First-principles data

tetragonal Sc$_4$RuPd$_3$ (space group P4/mmm), (110) surface plane, film thickness 4.5 Å / HISS (remark: doubtful: it includes the strain energy of another functional's geometry) / surface energy 1.54 J/m²
rhombohedral Pb$_2$STe (space group R3m), (11$\bar{2}$0) surface plane, film thickness 12.8 Å / MS0 (remark: doubtful: it includes the strain energy of another functional's geometry) / surface energy 0.26 J/m²
B1 PbTe, (110) surface plane, film thickness 6.8 Å / SevenNet-l3i5 (machine-learned potential) / surface energy 0.44 J/m²
rhombohedral Mg$_5$In (space group R32), (10$\bar{1}$0) surface plane, film thickness 9.5 Å / MS1 (remark: doubtful: it includes the strain energy of another functional's geometry) / surface energy 0.74 J/m²
hexagonal KICl$_2$ (space group P6$_3$/mmc), (11$\bar{2}$0) surface plane, film thickness 12.5 Å / SevenNet-0 (machine-learned potential) / surface energy 0.08 J/m²
rhombohedral MgCdSeTe (space group R3m), (11$\bar{2}$0) surface plane, film thickness 6.6 Å / r2SCAN+D3(BJ)-ATM (remark: doubtful: it includes the strain energy of another functional's geometry) / surface energy 0.46 J/m²
tetragonal SrCuPtGe$_2$ (space group I$\bar{4}$m2), (100) surface plane, film thickness 6.4 Å / HSE06 (remark: doubtful: it includes the strain energy of another functional's geometry) / surface energy 0.94 J/m²
Bi2S2Se (space group Immm), (010) surface, 5.5 Å film / PBEsol / surface energy 0.16 J/m²
tetragonal HfTi$_2$Si$_2$ (space group P4/mbm), (101) surface plane, film thickness 10.5 Å / r2SCAN+SOC (remark: doubtful: it includes the strain energy of another functional's geometry) / surface energy 2.45 J/m²
CsRbAu2 (space group Amm2), (010) surface, 12.3 Å film / N12 (remark: doubtful: it includes the strain energy of another functional's geometry) / surface energy 0.27 J/m²
ScTi3 (space group Cmcm), (001) surface, 7.0 Å film / MACE-MPA-0 (machine-learned potential) / surface energy 1.51 J/m²
trigonal BaMoSbO$_6$ (space group P312), (11$\bar{2}$0) surface plane, film thickness 8.1 Å / HSE06 (remark: doubtful: it includes the strain energy of another functional's geometry) / surface energy 0.45 J/m²
Ni3Au2CuSn6 (space group P-3m1), (10-10) surface, 10.6 Å film / LDA (remark: doubtful: it includes the strain energy of another functional's geometry) / surface energy 1.31 J/m²
orthorhombic Ba$_2$PtAuAl$_4$ (space group Amm2), (010) surface plane, film thickness 10.7 Å / PET-OMAD-S (machine-learned potential) / surface energy 1.01 J/m²
Ti2Ta5 (space group I4/mmm), (100) surface, 6.5 Å film / EAM (force field) / surface energy 2.09 J/m²
MgZn2SSe2 (space group I-4m2), (100) surface, 6.0 Å film / r2SCAN+SOC (remark: doubtful: it includes the strain energy of another functional's geometry) / surface energy 0.52 J/m²